crystal & system & theory & remark & core-level W 4f7/2 binding energy (from the Fermi level, calibrated to one measured line) [eV] & core-level W 4f7/2 binding-energy shift (relative to the substrate's own line) [eV] \\
\hline
bare W(110) & surface W atom (bonded to 10 W, and to Cl of the adsorbate; level with the adsorbate-free surface's top heavy atom; one of 2 alike) beside reacted SiH3Cl (split into SiH3 (on W) and Cl (on W)), coverage 0.88 per nm² & RPBE ΔSCF on r2SCAN+rVV10 geometries & its lab check passed, but had no case like this; other products may be lower & 31.25 & -0.15 \\